Calculated properties

formula & space group & case & functional & result \\
\hline
Ta3MoCo3Al & P-6m2 & - & PET-OMat-S (machine-learned potential) & C11 161.5 GPa; C12 220.0 GPa; C13 151.7 GPa; C33 280.1 GPa; C44 8.67 GPa \\
BaS$_{6}$Ta$_{2}$ & No. 12 & -1% isotropic strain within the (100) plane & HSE06 & conduction-band effective mass 0.74 m_0 \\
Ga$_{4}$IrPtSr$_{2}$ & No. 38 & +1.5% biaxial (001) strain at constant perpendicular cell length & r2SCAN & mean nearest-neighbour distance 2.705 Å; distance from iridium to the closest atom in its first coordination shell 2.570 Å; longest Ir–neighbour distance in the first coordination sphere 2.581 Å \\
GaIn$_{4}$Sb$_{5}$ & No. 82 & - & LDA & B$_{0}$ 48 GPa \\